carbon at the coherent heterophase boundary joining the (111) plane of rhodium to the (0001) plane of ruthenium (lowest-energy site, 1 solute per 0.75 nm², 1:1 coincidence of surface cells, 0° rotation, Ru strained -0.6% and -0.6%) was studied in r²SCAN (remark: an idealized interface, with no sites tried inside the Ru), where its closest C-Rh separation at the solute atom equals 1.99 Å, its net atomic charge of the C solute (Bader) equals -0.61 e and its V_Vor(C solute) equals 8.0 Å3.